tetragonal HfSb2 (P4/nmm, #129), r2SCAN-optimized geometry by HSE06 + Boltzmann transport with a constant relaxation time (remark: the same calculation in r2SCAN missed its lab check on Hall coefficients for a constant mean free path; may not be converged; so anisotropic that a polycrystal's value can lie far from the mean) => weak-field ordinary Hall coefficient at 295 K with the magnetic field along the a axis -3.28 ×10⁻¹⁰ m³/C, low-field ordinary Hall coefficient RH at 295 K for B ∥ c 0.748 ×10⁻¹⁰ m³/C, direction-averaged ordinary low-field Hall coefficient RH at 295 K (negative for electrons) -1.94 ×10⁻¹⁰ m³/C
interstitial H at the metastable form of the coincidence interface of Si-terminated NiSi2(111) with N-terminated TiN(111), one solute atom per 0.88 nm², matched at 7:12 surface cells, rotated by 10.9°, TiN strained by -2.8% and -2.8% by DFT (PBEsol) (remark: the same calculation in r2SCAN missed its lab check; an idealized interface, with no sites tried inside the TiN; the clean interface may be only metastable; the conductor would break within itself first; the fracture surfaces are metastable) => Rice-Wang ΔW_sep per solute, solute retained on the cleaved NiSi2 surface (< 0 embrittling) -0.28 eV
elementary step HCOOH* + F* ⟶ HCOO* + HF* on F-precovered Mo(110) at 7.1 F per nm², slab area 1.12 × 10⁻¹⁴ cm² per cell by harmonic transition-state theory on rev-vdW-DF2 (remark: this method missed its lab check on clean surfaces' barriers; the layer rearranges into a higher form than its reference, and a lower one may exist) => log10(kf/s⁻¹) at 200 °C, per site at unit coverages 9.2, log10(kf/s⁻¹) at 300 °C, per site at unit coverages 9.8, log10(kf/s⁻¹) at 400 °C, per site at unit coverages 10.2
the reaction CHNH2* → CHNH* + H* on Mo/N-terminated β-Mo2N(001) by harmonic transition-state theory on r²SCAN+rVV10//rev-vdW-DF2 (remark: the same calculation in rev-vdW-DF2 missed its lab check on barriers) => log₁₀ of the forward rate constant kf (s⁻¹) at 200 °C 5.9, log₁₀ of the forward rate constant kf (s⁻¹) at 300 °C 7.1, log₁₀ of the forward rate constant kf (s⁻¹) at 400 °C 8.0, log10 of the reverse rate constant in s⁻¹ at 300 °C, per site at unit coverages 0.1
β-Si3N4 (0001) surface with NH2 and NH densities of 6.0 and 6.0 nm⁻², respectively, reaction N-H* + N-SiH2Cl* → (N)2SiH2* + HCl (later ligand exchange; following N-H* + SiH2Cl2 → N-SiH2Cl* + HCl; the grafted Si is bonded to one NH of the surface), slab model with a 1.50 nm² lateral cell by HSE06-D3(BJ)//r²SCAN+rVV10 (remark: not checked against measurements; may be largely strain; other bonds change too) => reaction energy with products at infinite separation 1.93 eV, reaction energy with products still adsorbed 0.85 eV, energy needed to release the adsorbed product into the gas phase 1.08 eV
amorphous SiO2 slab carrying 4.1 F atoms per nm² of surface, etch step (*O)SiF3 + HF(g) + HF(g) → *OH + HF(g) + SiF4(g) (HF breaking the last Si-O back bond, with a second HF as the proton's relay; once the site has reacted with 1 HF), at the silicon atom originally bound to fluorine at 1.56, 1.57 and 1.57 Å and to oxygen at 1.61 Å, with the 1.61 Å bond being cleaved, 1.45 nm² slab model by transition-state theory on HSE06-D3(BJ)//r²SCAN+rVV10 (remark: r2SCAN+rVV10 missed its lab check on barriers; one patch of a glass that a learned potential made; one site of one small amorphous model; the surface is metastable, as it has a lower form) => log base 10 of the per-second reaction rate constant of the adsorbed species at 25 °C -0.8, log base 10 of the per-second reaction rate constant of the adsorbed species at 250 °C 4.3, log base 10 of the per-second reaction rate constant of the adsorbed species at 600 °C 6.9
[Au(C2O4)(H2O)2]⁺ cation in water, square planar, singlet, ligand bound by 2 carboxyl O; ligand, in any protonation state: oxalate by ωB97M-V/SMD//B3LYP-D4 with 12 explicit outer waters => total intrinsic atomic orbital (IAO) charge on the outer waters 0.55 e
CH3N/Ru(10-15) adsorption system by rev-vdW-DF2 (remark: this method missed its lab check) => formation energy (gas-phase references: CH4, NH3, H2) -0.02 eV
monoclinic ZrO2, V(O) center, charge -1, spin 1/2, on the O site with 4 Zr at a mean 2.21 Å, about C1 symmetry, nucleus: Zr with 6 O at 2.07 to 2.26 Å, 3.43 Å from the atom with the most spin by PBEsol on HSE06 geometries (remark: not checked against measurements) => e²qQ/h (⁹¹Zr) -34.4 MHz
monoclinic InGaZnO4 (P2/m, #10), Sn(In)–V(In) pair, Ga and Zn ordered in rows, charge -1, spin 1/2, on the In site with 6 O at a mean 2.19 Å and the In site with 6 O at a mean 2.19 Å, about C1 symmetry, nucleus: Zn with 5 O at 1.97 to 2.20 Å, 2.02 Å from the atom with the most spin by r²SCAN on HSE06 geometries => ⁶⁷Zn quadrupolar coupling constant CQ -11.0 MHz, atomic spin population (Voronoi partitioning) 0.023 electrons
tetragonal TiAl3 (I4/mmm, #139), V_Al–O complex, energetically preferred Al site, 2 Al and 2 Ti in the coordination shell of O by r²SCAN+rVV10 on rescaled r²SCAN geometries (remark: not checked against measurements) => Eb of interstitial O to the vacancy (no ZPE, Eb > 0 for attraction) 1.36 eV, Eb(O–vacancy) for interstitial O (positive = bound, incl. r²SCAN ZPE) 1.36 eV
hydroxylated (-111) surface of monoclinic HfO2, bearing 2.3 terminal and 2.3 bridging OH groups per square nanometre, reaction O-H* + Ru(EtCp)2 → O-Ru(EtCp)* + EtCpH (first ligand exchange), slab model with a 1.31 nm² lateral cell by r²SCAN+rVV10 (remark: not checked against measurements; the reference surface relaxed to a lower form) => adsorption energy before reaction (negative if bound) -1.08 eV, reaction energy with both reactants and products at infinite separation 1.91 eV, reaction energy for the lowest-energy site found, between separated reactants and separated products 0.59 eV, E_rxn with the gaseous product still adsorbed, relative to the separated reactants 0.51 eV, energy needed to release the adsorbed product into the gas phase 1.41 eV
clean TiN(100), reaction benzotriazole → C6H5N3* (with its ring open), 1.16 nm² of surface per supercell by optB88-vdW//r²SCAN+rVV10 (remark: not checked against measurements) => reaction energy to the adsorbed products, relative to the separated reactants -2.00 eV
substitutional W on the Ru site in amorphous Ru70Ta30, mean value over the sites sampled by r2SCAN meta-GGA (remark: not checked against measurements; a learned potential made the glass; some hops don't start from their lowest state; sites were chosen for an easy hop of the host's atom) => binding energy of the solute–V_Ru pair at neighbouring sites (positive = bound) 0.17 eV, Em into a neighbouring V_Ru 0.37 eV
amorphous In-Ga-Zn-O (In:Ga:Zn = 1:1:2), O atom (neighbours Zn at 1.95 Å (which has 4 O), Zn at 1.98 Å (5 O), In at 2.16 Å (6 O), Zn at 2.17 Å (5 O); H at 2.28 Å; 2.28 Å from the defect) at interstitial H (charge 0; as H on metal; nearest metals Zn at 1.7 Å, Zn at 2.3 Å, In at 2.7 Å, Ga at 2.7 Å and Zn at 3.0 Å) by r2SCAN meta-GGA (remark: a learned potential made the glass; this form is never the stable one in HSE06) => ¹⁷O Fermi contact term -39.0 MHz, smallest-magnitude principal value of the ¹⁷O hyperfine tensor -10.0 MHz, ¹⁷O hyperfine coupling Ayy (intermediate-magnitude principal value) -11.0 MHz, largest-magnitude principal value of the ¹⁷O hyperfine tensor -96.0 MHz
CdTe (F-43m), slip by 1/2[1-10] on (111), in the shuffle set, under 3% tensile strain along the plane's normal, counting the work against that constant stress by r2SCAN meta-GGA => Burgers vector magnitude of the slip 4.637 Å